Simulation summary

barium aluminum niobate (Ba2AlNbO6) in Fm-3m, cubic, temperature: 600 by r2SCAN -> r2SCAN BTE lattice thermal conductivity along c at 600 K 4.29 W m-1 K-1
W2ReC3 (01-12) surface in R32, rhombohedral by r2SCAN -> E_vac − EF 3.98 eV
CuBe2BS4 in I-4, tetragonal, temperature: 300 by HSE06 -> κL along c at 300 K (HSE06, phonon BTE) 21.40 W m-1 K-1
ZrMoGe4 in P4/mmm by PBEsol -> mean atomic volume 16.2 Å3/atom
BaY2ReN5 in I4/mcm, tetragonal by HSEsol -> magnetic moment per atom 0.00 μB per atom
tetragonal diplatinum silicide (101) surface by r2SCAN -> surface energy γ 1.41 J/m2
CaAl2Si2-type BaMg2As2 in P-3m1, trigonal, carriers: holes by PBEsol, with HSE06's band energies -> acoustic scattering fraction of the p-type resistivity ρac/ρ (nearest 5%) 5 %, hole density-of-states effective mass (HSE06 bands) 0.60 m_0
YW2Si2C (001) surface in P4/mmm, tetragonal by r2SCAN -> E_vac − EF 3.51 eV
MnPtO4 in I41md, tetragonal by r2SCAN -> magnetic moment per atom 0.00 μB per atom
V3W (110) surface in Pm-3n, cubic by r2SCAN -> surface energy γ 2.86 J/m2
LuLF (LiLuF4) in I41/a, tetragonal by DD-r2SCANH with spin-orbit coupling -> theoretical band gap 13.42 eV; vs measured: band gap = 11.0 eV (scheelite)
MnCrNbO6 in P312, trigonal by HSE06 -> theoretical band gap 2.55 eV